DFT results

- Y2ScIn (P21/m): r²SCAN D_calc 5.01 g cm⁻³, energy relative to competing phases 44 meV/atom, cohesive energy 4.00 eV per atom, Fermi-level density of states 0.65 per eV per atom
- orthorhombic Pr₂Al₂Ge (Immm, No. 71): r²SCAN D_calc 5.57 g cm⁻³, energy relative to competing phases 242 meV/atom, Fermi-level density of states 0.50 per eV per atom